DFT results

Compound, Symmetry, Case, Functional, Remark, Result
TiNi5Si, P4/mmm, "silver incorporated on the nickel sublattice (Ag_{Ni}) (12-fold site), 1 in 20", HSE06, -, electronic DOS in a window of about ±0.4 eV centered on the Fermi energy 0.377 states/eV per atom
PdGeS3, -, "Fe substituting for Pd in a sheet, 1 in 4", PBEsol, -, work function 5.13 eV
SrBi2O6(11-20) slab, P-31m, 11.2 Å film, r²SCAN, -, CBM depth below vacuum 6.02 eV
CdZn3Se2Te2(11-20) slab, R3m, 6.3 Å film, HSE06, -, CBM depth below vacuum 3.44 eV
BaCu2Al, -, "slab cut parallel to the (11-20) plane, about 13 Å thick (on the ordered crystal's own axes)", HSE06, -, work function 3.12 eV
Hf4InAlN2, Amm2, -, r²SCAN, -, a-axis lattice constant 14.49 Å; unit-cell edge length b 3.203 Å; length of lattice vector c 5.546 Å; volumetric mass density 11.40 g cm⁻³; average nearest-neighbor distance ⟨dNN⟩ 2.425 Å; average bond length from In to its 12 closest atoms 3.139 Å
Fe2IrCo2NiGa2, P-4m2, "copper incorporated on the nickel sublattice (Cu_{Ni}), 1 in 4", r²SCAN, doubtful, M_tot per cell 40.4 μB
TiVMo2N4, P3m1, -, MACE-MPA-0 (machine-learned potential), -, stiffness matrix element C44 155.6 GPa; Poisson's ratio (Voigt–Reuss–Hill average) 0.295; polycrystalline longitudinal sound velocity 9.007 km/s; isotropic aggregate VS 4.855 km/s; Debye temperature (elastic) 757.0 K
Sc2PdCu(110) slab, P4/mmm, 4.6 Å film, PBEsol, -, work function 3.43 eV
Sc4GeS2, P2_1/m, "neutral scandium antisite on the germanium site (Sc_{Ge}), 28-atom cell", r2SCAN+rVV10+SOC, -, electronic DOS in a window of about ±0.4 eV centered on the Fermi energy 0.600 states/eV per atom
Lu5Ir2(001) slab, C2/c, 3.5 Å film, r²SCAN, -, work function 2.74 eV
CeScSb, I4/mmm, -, PBEsol, -, average volume per atom 26.3 Å3/atom
Cd4MnS4Se, I-4, "phosphorus incorporated on the sulfur sublattice (P_{S}), 8.33% P", revTPSS, -, M_tot per cell 14 μB; maximum local spin moment 4.233 μB
Y5PtZn4(110) slab, P4/mmm, 10.0 Å film, HSEsol, -, computed energy gap 0.00 eV
InAl5As3Sb3, P3m1, "Si substituting for Sb (site 3 of 3), 1 in 9", r²SCAN, doubtful, substitutional energy 0.88 eV
FeSeS, P213, "(001) surface, 5.5 Å film", r2SCAN+rVV10, -, CBM depth below vacuum 4.30 eV
Ag3Cu7, R-3m, -, EAM (force field), -, GH 28.73 GPa; E_Hill 79.45 GPa; stiffness matrix element C11 148.1 GPa; stiffness matrix element C12 85.75 GPa; stiffness matrix element C13 86.69 GPa; stiffness matrix element C33 216.5 GPa
PdZn3, I4/mmm, "neutral zinc vacancy (V_{Zn}) (site 1 of 2), 36-atom cell, Zn-rich", optPBE-vdW, doubtful: it includes the strain energy of another functional's geometry, E_form 0.55 eV
BaPd2Au4(101) slab, I4/mmm, 12.9 Å film, PBEsol, -, specific surface energy 1.16 J/m2
ScBi3S6, P21/m, "(010) surface, 7.7 Å film", PBEsol, -, specific surface energy 0.38 J/m2
La3Pd2Ge4, C2/m, -, PET-MAD-S 1.6 (machine-learned potential), -, GH 34.45 GPa; E_Hill 89.33 GPa; highest zone-center phonon frequency of the computed cell 216.2 cm-1; Poisson's ratio (Voigt–Reuss–Hill average) 0.296; polycrystalline longitudinal sound velocity 4.020 km/s; isotropic aggregate VS 2.162 km/s
Al5P3As2(100) slab, C2, 13.2 Å film, HSE06, -, computed lowest direct bandgap 1.318 eV
CaFeNiSi2, I-4m2, -, r²SCAN, -, E_f -0.48 eV per atom
SrMg2Cu2Sn2(11-20) slab, R-3m, 11.2 Å film, PBEsol, -, electronic DOS in a window of about ±0.2 eV centered on the Fermi energy 0.345 states/eV per atom